| crystal | case | functional | remark | reactive chemisorption energy, gas-phase reference (negative = exothermic) [eV] |
|---|---|---|---|---|
| CoCp2 adsorbed on bare β-Ga2O3(010) | coverage 0.73 per nm², reacted: split into CoC5H5 (on O) and C5H5 (on Ga), 5 Co-C bonds opened | ωB97M-V//r2SCAN+rVV10 | not checked against measurements; the surface is metastable, as it has a lower form; other products may be lower | -2.44 |
| BCl3 adsorbed on GaN(10-10), with one OH on each top Ga and one H on each top N | coverage 1.01 per nm², reacted: split into BOHCl2 (with OH from the surface, unbound) and Cl (on Ga), 1 B-Cl bond opened | RPBE-D3//r2SCAN+rVV10 | not checked against measurements; other products may be lower | -1.72 |
| EtSH adsorbed on bare amorphous Al2O3 | coverage 0.90 per nm², reacted: split into C2H5S (on Al) and H (on O), 1 S-H bond opened | HSE06-D3//r2SCAN+rVV10 | not checked against measurements; one small patch, and a learned potential made the glass; other products may be lower | -1.91 |
| Zr(NMe2)4 adsorbed on Ge(100)-(2×1), with one OH and one H on each dimer, and every OH on the same side of the row | coverage 0.78 per nm², reacted: ZrC8H25N4 (with H from the surface, on O) | ωB97M-V//r2SCAN+rVV10 | not checked against measurements; other products may be lower | -2.79 |
| H2O2 on unpassivated In0.5Ga0.5As(110) | coverage 0.69 per nm², reacted: split into OH (on As) and OH (on Ga), 1 O-O bond opened | rev-vdW-DF2//r2SCAN+rVV10 | the same calculation in r2SCAN+rVV10 missed its lab check; the alloy is an ordered stand-in; other products may be lower | -3.48 |
| SOCl2 adsorbed on the Ir(111)(2×2)-O surface with O in fcc hollows at 1/4 ML | coverage 0.98 per nm², reacted: split into SOCl (on Ir and O) and Cl (on Ir), 1 S-Cl bond opened | rev-vdW-DF2 | not checked against measurements; other products may be lower | -2.61 |
| SiH(NMe2)3 adsorbed on hydroxylated bixbyite In2O3(111), with 3.4 bridging OH per nm² | coverage 0.56 per nm², reacted: split into SiC4H12N2 (on O) and C2H7N (unbound), 1 Si-H and 1 Si-N bonds opened and 1 N-H bond formed | r2SCAN+rVV10 | not checked against measurements; electrons probably enter the slab's conduction band, so it's sensitive to the cell and method; other products may be lower | -2.09 |
| SiHCl3 on clean Pt(111) | coverage 0.94 per nm², reacted: split into SiCl3 (on Pt) and H (on Pt), 1 Si-H bond opened | rev-vdW-DF2 | the same calculation in r2SCAN+rVV10 missed its lab check; other products may be lower | -2.06 |
| otherwise bare TiC(100) slab with adsorbed GaMe3 | coverage 0.82 per nm², reacted: split into GaC2H6 (on C) and CH3 (on C and Ti), 1 Ga-C bond opened | rev-vdW-DF2 | the same calculation in r2SCAN+rVV10 missed its lab check; other products may be lower | -1.61 |
| SiH(NMe2)3 adsorbed on W(110), with half a layer of O in threefold hollows (2×1) | coverage 0.88 per nm², reacted: split into SiC6H18N3 (on O) and H (on W), 1 Si-H bond opened | r2SCAN+rVV10 | not checked against measurements; other products may be lower | -2.03 |
| atomic N adsorbed on GaAs(110), with one OH on each top Ga and one H on each top As | coverage 0.74 per nm², reacted: NH (with H from the surface, on As and Ga) | RPBE-D3//r2SCAN+rVV10 | not checked against measurements; the surface is metastable, as it has a lower form; other products may be lower | -3.90 |
| SiH3(NiPr2) adsorbed on hydroxylated wurtzite ZnO(0001) with 5.6 bridging OH per nm² | coverage 0.92 per nm², reacted: split into SiC6H16N (on O) and H (on Zn), 1 Si-H bond opened | RPBE-D3//r2SCAN+rVV10 | not checked against measurements; the slab has an unscreened polarization field; other products may be lower | -2.08 |
| SiHMe3 adsorbed on hydroxylated bixbyite Y2O3(111), with 3.1 bridging OH per nm² | coverage 0.52 per nm², reacted: split into SiC3H9 (on O) and H (on Y), 1 Si-H bond opened | ωB97M-V//r2SCAN+rVV10 | not checked against measurements; other products may be lower | -1.40 |
| SiH2Cl2 on unpassivated ZrN(100) | coverage 0.73 per nm², reacted: split into SiH2Cl (on Zr) and Cl (on Zr), 1 Si-Cl bond opened | vdW-DF2 | the same calculation in r2SCAN+rVV10 missed its lab check; other products may be lower | -3.03 |
| atomic N adsorbed on a free monolayer of MoSe2 | coverage 0.66 per nm², reacted: SeN (with Se from the surface, on Mo) | r2SCAN+rVV10 | not checked against measurements; other products may be lower | -2.74 |
| WF6 adsorbed on bare β-Si3N4(10-10) | coverage 0.76 per nm², reacted: split into WF4 (on N) and 2 × F (on Si), 2 W-F bonds opened | HSE06-D3//r2SCAN+rVV10 | not checked against measurements; other products may be lower | -7.26 |
| CO2 on a Si(100)-(2×1) slab whose dimer atoms each carry one F | coverage 0.85 per nm², reacted: 1 of its O on 1 Si, its C on 1 Si, inserted into a surface bond, and in the surface 1 Si-Si bond opened | r2SCAN+rVV10 | not checked against measurements; other products may be lower | -0.68 |
| atomic N on NH2-covered α-cristobalite SiO2(101) (4.9 per nm²) | coverage 0.61 per nm², reacted: N2H2 (with NH2 from the surface, on Si) | ωB97M-V//r2SCAN+rVV10 | not checked against measurements; the surface is metastable, as it has a lower form; other products may be lower | -2.33 |
| SiMe3Cl adsorbed on bare Ru(10-10) | coverage 1.09 per nm², reacted: split into SiC2H6 (on Ru), CH3 (on Ru) and Cl (on Ru), 1 Si-C and 1 Si-Cl bonds opened | r2SCAN+rVV10 | this method missed its lab check; other products may be lower | -3.05 |
| NbCl5/monoclinic HfO2(-111) adsorption system, bare surface | coverage 0.76 per nm², reacted: split into NbCl4 (on Hf and O) and Cl (on Hf), 1 Nb-Cl bond opened | HSE06-D3//r2SCAN+rVV10 | not checked against measurements; other products may be lower | -4.04 |
| ClF3 on bare h-La2O3(0001) | coverage 0.83 per nm², reacted: split into FCl (on La) and 2 × F (on La), 2 Cl-F bonds opened | rev-vdW-DF2//r2SCAN+rVV10 | not checked against measurements; other products may be lower | -4.00 |
| Ta(NMe2)5 adsorbed on bare NiSi(010), in the setting Pnma, whose b is the shortest axis | coverage 0.44 per nm², reacted: split into TaC8H24N4 (on Ni and Si) and C2H6N (on Ni and Si), 1 Ta-N bond opened | r2SCAN+rVV10 | not checked against measurements; the thin slab distorts; the surface is metastable, as it has a lower form; other products may be lower | -2.92 |
| W(CO)6 on unpassivated AlN(10-10) | coverage 1.08 per nm², reacted: split into WC6O5 (on Al and N) and O (on Al), 1 C-O bond opened | r2SCAN+rVV10 | not checked against measurements; other products may be lower | -6.17 |
| TaCl5 on clean Ta(110) | coverage 0.81 per nm², reacted: split into TaCl3 (on Ta) and 2 × Cl (on Ta), 2 Ta-Cl bonds opened | rev-vdW-DF2 | the same calculation in r2SCAN+rVV10 missed its lab check; other products may be lower | -5.63 |
| CO2 on clean Al(111) | coverage 0.91 per nm², reacted: split into O (on Al) and CO (on Al), 1 C-O bond opened | rev-vdW-DF2 | the same calculation in r2SCAN+rVV10 missed its lab check; other products may be lower | -1.82 |
| Si0.5Ge0.5(100)-(2×1) with Cl-capped dimers (one Cl per dimer atom) and adsorbed ClF3 | coverage 0.82 per nm², reacted: split into Cl (on Si) and 3 × F (on Si), 3 Cl-F bonds opened | ωB97M-V//r2SCAN+rVV10 | not checked against measurements; one random arrangement of the alloy; other products may be lower | -11.30 |
| acetylacetone (enol) adsorbed on hydroxylated MgO(111), with 13.1 bridging OH per nm² | coverage 1.09 per nm², reacted: split into C5H7O2 (unbound) and H (on O), 1 O-H bond opened | RPBE-D3//r2SCAN+rVV10 | not checked against measurements; other products may be lower | -0.90 |
| B2H6 adsorbed on fluorinated rutile TiO2(110) with 5.2 terminal and 5.2 bridging F per nm² | coverage 0.87 per nm², reacted: split into B2H5F (with F from the surface, unbound) and HF (with F from the surface, unbound), 1 B-H bond opened | HSE06-D3//r2SCAN+rVV10 | not checked against measurements; electrons probably enter the slab's conduction band, so it's sensitive to the cell and method; depends on the slab's thickness; the surface is metastable, as it has a lower form; other products may be lower | -0.69 |
| CF2 adsorbate on the W-terminated face of bare WC(0001) | coverage 1.14 per nm², reacted: split into CF (on W) and F (on W), 1 C-F bond opened | rev-vdW-DF2 | the same calculation in r2SCAN+rVV10 missed its lab check; other products may be lower | -5.06 |